Computed values

| crystal | symmetry | case | functional | result |
|---|---|---|---|---|
| GeSiCSn | P3m1 | [11-20] axis strained uniaxially by -0.8% | DFT-PBE | electronic density of states near the Fermi level (within about 0.2 eV) 0.070 states/eV per atom; ΔE vs. the undeformed cell 0.664 meV atom⁻¹; uniaxial stress (+ tensile, − compressive) -1.282 GPa |
| NbWS3Se | P3m1 | - | DFT (LDA) | electronic density of states near the Fermi level (within about 0.2 eV) 0.461 states/eV per atom |
| Co2Ta | Fd-3m | constrained to the TaV2 lattice | DFT-PBE | electronic density of states near the Fermi level (within about 0.2 eV) 1.957 states/eV per atom |
| Ni2PI | R-3m | - | DFT (LDA) | electronic density of states near the Fermi level (within about 0.2 eV) 0.670 states/eV per atom; ⟨vF⟩ 3.875 10⁵ m/s |